DFT results

| Compound | Space group | System | Functional | Remark | Result |
|---|---|---|---|---|---|
| Ag$_2$LaO$_4$Sc | P2/m | (1,1) superlattice | r²SCAN | - | ρ 5.843 g/cm3; mean nearest-neighbor separation 2.099 angstrom; unit-cell parameter a 6.125 angstrom; b-axis lattice constant 3.493 angstrom; c-axis length 6.505 angstrom; conventional unit cell angle β 108.8 ° |
| PbS$_4$SnTa$_2$ | P-6m2 | (2,2) superlattice | RPBE | doubtful | DOS within ~0.4 eV of E$_F$ 0.313 states/eV per atom |